DFT results

compound	symmetry	system	functional	remark	highest optical phonon frequency at Γ [1/cm]
HfAuIn	F-43m	-	PET-OMat-S (machine-learned potential)	without LO-TO splitting	155
Ga2Al5P4Sb3	R3m	(11-20) in-plane biaxial strain of +1.5%	SevenNet-l3i5 (machine-learned potential)	without LO-TO splitting	393
BaHfP2O8	P-3m1	-	GGA-PBEsol	without LO-TO splitting	1187
GaAl2BP4	R3m	-	GGA-PBEsol	without LO-TO splitting	718